Crystal & System & Theory & Remark & Result \\
\hline
gaseous Si(OH)3 & name: trihydroxosilicon & binary-encounter-Bethe (BEB) theory on Hartree-Fock orbitals with an ωB97M-V threshold & not checked against measurements & electron-impact total ionization cross section (TICS) at 10 eV 0.217 Å²; electron-impact total ionization cross section (TICS) at 12 eV 0.430 Å²; electron-impact total ionization cross section (TICS) at 15 eV 0.768 Å²; electron-impact total ionization cross section (TICS) at 20 eV 2.11 Å²; electron-impact total ionization cross section (TICS) at 30 eV 4.55 Å²; electron-impact total ionization cross section (TICS) at 50 eV 6.87 Å² \\
a single W adatom on one layer of pseudomorphic Ag on W(110) & - & transition-state theory on RPBE with r2SCAN+rVV10's prefactor & not checked against measurements; the clean slab's structure differs between functionals; the added element's arrangement is assumed; the prefactor is assumed, and may be tenfold off & rate constant kex(25 °C) per path for exchange with a surface atom 580000 s⁻¹; rate constant kex(100 °C) per path for exchange with a surface atom 1.2e+07 s⁻¹; rate constant kex(250 °C) per path for exchange with a surface atom 3.5e+08 s⁻¹; rate constant kex(400 °C) per path for exchange with a surface atom 2.3e+09 s⁻¹ \\
a-InGaO (In:Ga = 3:1) & O atom (bonded to 1 In and 2 Ga; 2.84 Å from the defect) at an O vacancy (charge 0; the missing O was bonded to 2 In and 1 Ga; nearest metals Ga at 1.6 Å, In at 2.0 Å, In at 2.2 Å, Ga at 3.0 Å and In at 3.5 Å) & HSE06 on r2SCAN geometries & such values missed their lab check; a learned potential made the glass & ¹⁷O NMR quadrupolar coupling parameter C_Q 6.60 MHz \\
amorphous TiO2 surface bearing 4.1 OH groups per nm² & reaction O-H* + Ti(NMe2)4 → O-Ti(NMe2)3* + HNMe2 (Ti(NMe2)4 = tetrakis(dimethylamido)titanium) at a full inhibitor layer of bis(dimethylamino)dimethylsilane (bound by SiMe2(NMe2)2 + H* → SiC4H12N* + C2H7N; 2.0 per nm²), less one molecule per cell,, 1.46 nm² surface unit cell & r2SCAN+rVV10 & an unconfirmed saddle; one patch of a glass that a learned potential made & H–N distance between the reacting atoms in the transition state 1.88 Å; Ti–O distance between the reacting atoms in the transition state 2.37 Å; O–H distance between the reacting atoms in the transition state 0.99 Å; Ti–N distance between the reacting atoms in the transition state 2.05 Å \\
stack of two identically oriented MoS2 monolayers gliding from the AbA BcB to the AbA CaC arrangement & +1% in-plane biaxial strain, sites labeled bottom to top, uppercase for anions and lowercase for cations & optB86b-vdW & not checked against measurements & unit-cell parameter frozen at the single-layer value for the imposed strain 3.193 Å; Δ(V_vac,top − V_vac,bottom) 125.5 mV; half the magnitude of the change in 2D out-of-plane polarization on switching 0.555 pC/m; second-order 2D elastic constant C11 of a single sheet 128.9 N/m; second-order 2D elastic constant C12 of a single sheet 30.7 N/m \\
amorphous In-Ga-Zn oxide (In:Ga:Zn = 1:3:2) & O atom (bonded to 2 Ga and 1 Zn; 3.42 Å from the defect) at an O vacancy (charge +2; the missing O was bonded to 1 In, 1 Ga and 1 Zn; nearest metals In at 2.2 Å, Ga at 2.5 Å, Zn at 2.7 Å, Zn at 3.0 Å and Ga at 3.8 Å) & LAK on r2SCAN geometries & such values missed their lab check; a learned potential made the glass; includes a lasting rearrangement of the glass & ¹⁷O NMR quadrupolar coupling parameter C_Q 3.22 MHz \\
Pd(110) slab & - & DFT-PBEsol & - & WF 4.99 eV \\
Si & Al-vacancy complex (Al_Si–V_Si), charge -2, spin 1/2, about C2h symmetry, nucleus: Al with 6 Si at 2.70 to 2.74 Å, part of the defect, 2.73 Å from the atom with the most spin & DFT-HSE06 & the isotropic part lacks core polarization & ²⁷Al isotropic hyperfine coupling constant -67.3 MHz; ²⁷Al dipolar hyperfine coupling b (A∥ = a_iso + 2b) 1.48 MHz \\
Ge at the Σ5 symmetric tilt grain boundary on the (310) plane with [001] tilt axis in fcc Cu & one solute per 0.81 nm² of boundary area & DFT-r2SCAN & not checked against measurements & ΔE_seg,FS from substitutional bulk Cu, solute in as-cleaved position, negative if bound -0.95 eV \\
cleavage of hydrogen from surface-bound SiH2N(CH3)2, with SiHN(CH3)2 and H both staying adsorbed, on NbSi2(10-12) terminated by silicon & - & optB88-vdW//rev-vdW-DF2 & the same calculation in rev-vdW-DF2 missed its lab check & intrinsic activation energy of the surface step, from the adsorbed reactant 0.45 eV \\
thermal Ir ALD on Ir(111) using Ir(EtCp)(CO)2 followed by H2 & doses: 10 Pa for 2 s then 100 Pa for 10 s, with 5 s purges & a mean-field microkinetic model on optB88-vdW//rev-vdW-DF2 (worse than guessing on published processes) & this model missed its lab check; the precursor already loosens a ligand as it lands; the model has no sink for the precursor's carbon, so any that stays limits growth; self-limited growth, with solid C favoured; growth that counts as self-limited may still rise with the dose & net Ir GPC at 100 °C 0.49 atoms/nm²; net Ir GPC at 200 °C 4.6 atoms/nm² \\
gaseous RuOF & name: fluorooxoruthenium & ωB97M-V//ωB97X-D3(BJ) & a ground state's spin is unsure & O 2p weight in the excess-electron MO of the relaxed anion 59 %; Ru 4d weight in the excess-electron MO of the relaxed anion 34 %; RMS orbital radius of the additional electron in the relaxed negative ion 1.4 Å \\
Ru substituting for one Al atom at a depth of 2.1 Å in Al/Co-terminated CoAl(110) & - & BEEF-vdW on rescaled rev-vdW-DF2 geometries & the same calculation in rev-vdW-DF2 missed its lab check on pure metals; magnetic, but relaxed without spin; reference state: magnetic, but relaxed without spin & energy change on moving the impurity to this site from an equivalent site 4.1 Å below the surface -0.40 eV \\
atomic O adsorbed on amorphous SiO2 with 4.1 F per nm² & coverage 0.69 per nm² & HSE06-D3//r2SCAN+rVV10 & not checked against measurements; distant slab atoms move, so it may depend on the cell's size; one small patch, and a learned potential made the glass; the surface is metastable, as it has a lower form; a bond of the surface opens & Ead (negative values indicate attraction to the surface) -1.43 eV; adsorption energy referenced to half a gas-phase O2 molecule 1.29 eV \\
low-density non-crystalline InGaZnO4 (mass density 5.53 g/cm³) & Zn atom (bonded to 4 O; 2.77 Å from the defect) at an O vacancy (charge +2; the missing O was bonded to 2 In and 1 Zn; nearest metals Zn at 2.8 Å, In at 2.9 Å, Zn at 3.2 Å, In at 3.3 Å and Ga at 3.6 Å) & LAK on r2SCAN geometries & such values missed their lab check; a learned potential made the glass & ⁶⁷Zn quadrupole coupling C_Q (eQV_zz/h) 30.2 MHz \\
free-standing HfO2 slab (parent phase: polar orthorhombic Pca21, orientation: (101), cation layers: 4) & P along c, adsorption of 1 OH⁻ on the P+ surface and 1 H⁺ on the P− surface per 36 Å² & r2SCAN+rVV10 & not checked against measurements & interplanar spacing of cation planes 1 and 2, indexed from the surface the polarization points toward 1.596 Å; interplanar spacing of cation planes 2 and 3, indexed from the surface the polarization points toward 1.946 Å; interplanar spacing of cation planes 3 and 4, indexed from the surface the polarization points toward 1.584 Å \\